DFT results

At the HSE06 ΔSCF on r2SCAN geometries level, a C substitutional on O adjacent to a S substitutional on O (C_O–S_O) in baddeleyite-type hafnium(IV) oxide (charge +2, on the O site with 3 Hf at 2.04 to 2.14 Å, atom: Hf with 5 O at 2.06 to 2.36 Å, 1 C at 2.16 Å and 1 S at 2.41 Å, 2.2 Å from the defect) (remark: such values missed their lab check, which had only other elements; the frozen core may make Hf's shifts 10 to 20% too large) shows a change in hafnium 4f binding energy from its perfect-crystal value of -0.45 eV. According to PBEsol ΔSCF on r2SCAN geometries, a Bi substitutional on Hf (Bi_Hf) in zircon-type hafnium(IV) silicate (charge -1, atom: Hf with 8 O at 2.09 to 2.36 Å, 3.6 Å from the defect) (remark: such values missed their lab check, which had only other elements; the frozen core may make Hf's shifts 10 to 20% too large) has a change in hafnium 4f binding energy from its perfect-crystal value of -0.35 eV. According to PBEsol ΔSCF on HSE06 geometries, a Hf atom (bonded to 1 H at 1.90 Å and 5 O at 2.04 to 2.16 Å; bonded to the added H; 1.5 Å into the amorphous HfO2 from the interface) at an O vacancy with added H (charge +1; 0.5 Å into the amorphous HfO2 from the interface) in a stack of a-HfO2/a-Al2O3 stack (remark: atoms' shifts narrowly missed their lab check; one small model of the interface; includes a wider rearrangement of the stack; atoms move off their sites; the frozen core made Hf's shifts 21% too large in test molecules) has a ΔE_B(Hf 4f) referenced to the average line position inside the a-HfO2 layer without the defect of 0.05 eV, a Hf 4f core-level shift in the initial-state approximation, relative to the average for atoms inside the amorphous HfO2 in the absence of the defect of 0.02 eV and a Hf 4f CLS, screening part (ref. mean line inside defect-free a-HfO2) of 0.03 eV. According to r2SCAN ΔSCF on HSE06+D3(BJ) geometries, a Hf atom (bonded to 5 O at 2.00 to 2.08 Å and 1 H at 2.20 Å; bonded to the added H; 3.4 Å into the amorphous HfO2 from the interface) at an O vacancy with added H (charge +1; 1.9 Å into the amorphous HfO2 from the interface) in a stack of a-HfO2 on monolayer WSe2 (remark: atoms' shifts narrowly missed their lab check; one small model of the interface; the frozen core made Hf's shifts 21% too large in test molecules) has a ΔBE (Hf 4f, same atom, with defect minus without) of 0.38 eV.